When Be3ZnS2Se2 (R3m) (-3% biaxial strain in the (0001) plane) is calculated with r²SCAN (remark: without LO-TO splitting), the highest zone-center phonon frequency is 628 cm-1.
When HgZn5S5Se (P3m1) is calculated with Stillinger-Weber (force field) (remark: without LO-TO splitting), the highest zone-center phonon frequency is 461 cm-1.
When Mg2SeTe (#122) is calculated with r²SCAN (remark: without LO-TO splitting), the highest zone-center phonon frequency is 305 cm-1.
We ran MACE-MPA-0 (machine-learned potential) on In3AlSb4 (#6) (remark: without LO-TO splitting) and found that its highest zone-center phonon frequency is 287 cm-1.
We ran GGA-PBEsol on TiSi2C3 (#156) (same cell size and shape as TaSi2C3) (remark: without LO-TO splitting) and found that its highest zone-center phonon frequency is 771 cm-1.
When Cu2SiSe3 (#44) is calculated with PET-OMat-S (machine-learned potential) (remark: without LO-TO splitting), the highest zone-center phonon frequency is 406 cm-1.
When La4SiSeS2 (#10) is calculated with GGA-PBEsol (remark: without LO-TO splitting), the highest zone-center phonon frequency is 276 cm-1.
We ran GGA-PBEsol on Ca2PdO4 (#65) (remark: without LO-TO splitting) and found that its highest zone-center phonon frequency is 528 cm-1.
We ran r²SCAN on SiSn (P63mc) (remark: without LO-TO splitting) and found that its highest zone-center phonon frequency is 353 cm-1.
When Zr2RuSi2 (#71) (uniaxially strained by +1% along [001], zero transverse strain) is calculated with HSE (remark: without LO-TO splitting), the highest zone-center phonon frequency is 438 cm-1.
We ran GGA-PBEsol on CaZnO2 (P3121) (remark: without LO-TO splitting) and found that its highest zone-center phonon frequency is 609 cm-1.
We ran GGA-PBEsol on Au4Cd2Sn3BiSb2 (#121) (remark: without LO-TO splitting) and found that its highest zone-center phonon frequency is 141 cm-1.
When Bi3FeO (#221) (same cell size and shape as Bi3GaO) is calculated with r²SCAN (remark: doubtful; without LO-TO splitting), the highest zone-center phonon frequency is 116 cm-1.
We ran r²SCAN on Cd4ZnSTe4 (#160) (ε_biax = -1.5% in the (11-20) plane, all other strains zero) (remark: without LO-TO splitting) and found that its highest zone-center phonon frequency is 280 cm-1.
We ran SevenNet-l3i5 (machine-learned potential) on Zr2Ni2Sn (#65) (biaxially strained by +0.75% in the (010) plane) (remark: without LO-TO splitting) and found that its highest zone-center phonon frequency is 229 cm-1.
When CrIr3 (#221) (uniaxial strain ∥ [111]: +3%) is calculated with MACE-MPA-0 (machine-learned potential) (remark: without LO-TO splitting), the highest zone-center phonon frequency is 182 cm-1.
When bismuth oxyselenide (#139) (shear strain of +1.5% between the [001] and [110] directions) is calculated with HSE (remark: without LO-TO splitting), the highest zone-center phonon frequency is 439 cm-1.
We ran r²SCAN on Li2BeGeSe4 (I-4) (on the lattice of Li2BeSiSe4) (remark: without LO-TO splitting) and found that its highest zone-center phonon frequency is 494 cm-1.
We ran r²SCAN on K2PbSe2O8 (R-3m) (-2.4% biaxial strain in the (11-20) plane) (remark: without LO-TO splitting) and found that its highest zone-center phonon frequency is 908 cm-1.
We ran HSE on Zn2TiPbO6 (#146) (remark: without LO-TO splitting) and found that its highest zone-center phonon frequency is 708 cm-1.
We ran r2SCAN+rVV10 on Ge2P2Te5 (#164) (remark: without LO-TO splitting) and found that its highest zone-center phonon frequency is 272 cm-1.
When FePdAl2 (#123) is calculated with LDA (remark: without LO-TO splitting), the highest zone-center phonon frequency is 438 cm-1.
When Mo4Al3 (I4/mmm) is calculated with GGA-PBEsol (remark: without LO-TO splitting), the highest zone-center phonon frequency is 371 cm-1.
We ran GGA-PBEsol on copper metavanadate (#2) (uniaxial strain ∥ [001]: +0.5%) (remark: without LO-TO splitting) and found that its highest zone-center phonon frequency is 944 cm-1.
We ran r²SCAN on HfSnO4 (#13) (remark: without LO-TO splitting) and found that its highest zone-center phonon frequency is 789 cm-1.
When InGa5As6 (#157) is calculated with GGA-PBEsol (remark: without LO-TO splitting), the highest zone-center phonon frequency is 267 cm-1.
When SnGe4Se4Te (R3m) is calculated with SevenNet-l3i5 (machine-learned potential) (remark: without LO-TO splitting), the highest zone-center phonon frequency is 197 cm-1.
When Li3Lu2ScPt3Sn3 (#44) is calculated with PET-OMAD-S (machine-learned potential) (remark: without LO-TO splitting), the highest zone-center phonon frequency is 359 cm-1.
We ran PET-OMat-S+D3(BJ) (machine-learned potential) on palladium dioxide (#186) (remark: without LO-TO splitting) and found that its highest zone-center phonon frequency is 587 cm-1.
We ran PET-OMat-S (machine-learned potential) on InGa3N2As2 (P3m1) (remark: without LO-TO splitting) and found that its highest zone-center phonon frequency is 560 cm-1.
When Ir3Ru (Pm-3m) is calculated with PET-OMat-S (machine-learned potential) (remark: without LO-TO splitting), the highest zone-center phonon frequency is 172 cm-1.
We ran MACE-MPA-0 (machine-learned potential) on Cr4C5 (I4/m) (remark: without LO-TO splitting) and found that its highest zone-center phonon frequency is 496 cm-1.